Computed values

[r2SCAN meta-GGA] BAs (boron arsenide) (F-43m), compressive loading in the [100] direction, uniaxial stress state: strain perpendicular to both the compression axis and [010] at 12% axial shortening = 3.4 %, strain perpendicular to both the compression axis and [010] at 14% axial shortening = 4.2 %, strain perpendicular to both the compression axis and [010] at 16% axial shortening = 5.1 %, strain perpendicular to both the compression axis and [010] at 18% axial shortening = 6.0 %, strain perpendicular to both the compression axis and [010] at 20% axial shortening = 7.0 %, strain perpendicular to both the compression axis and [010] at 22% axial shortening = 8.1 %
[r2SCAN meta-GGA] Ru (ruthenium metal) (Fm-3m), relaxed [111] tensile loading at a fixed hydrostatic pressure of −2 GPa, stress and strain measured from equilibrium at that pressure (remark: past the first instability in r2SCAN): lateral strain in the [1-10] direction at 20% elongation = -2.6 %, lateral strain in the [1-10] direction at 22.5% elongation = -2.9 %